compound, system, functional, remark, quadrupole coupling C_Q of ⁶⁷Zn [MHz]
am-InGaZnO4, "Zn atom (bonded to 4 O; 3.62 Å from the defect) at interstitial H (charge -1; as a hydroxyl; nearest metals Ga at 2.3 Å, In at 2.8 Å, In at 2.9 Å, In at 3.2 Å and In at 3.3 Å)", LAK on r²SCAN geometries, "such values missed their lab check; a learned potential made the glass; it may ionize in a larger cell; metals trap two of the electrons, and in HSE06 such forms are almost never as stable as charge +1", 28.2
non-crystalline In–Ga–Zn oxide with [In]:[Ga]:[Zn] = 1:3:6, "Zn atom (bonded to 4 O at 1.93 to 2.07 Å), pristine, quenched model 1", r²SCAN with semicore states, such values missed their lab check; a learned potential made the glass, -18.6